First-principles data

ωB97M-V//r²SCAN+rVV10 gives trisilylamine adsorbed on amorphous HfO2 with 6.7 OH per nm² (coverage 0.84 per nm², intact) (remark: not checked against measurements; one small patch, and a learned potential made the glass) an adsorption energy (negative if bound) of -0.95 eV.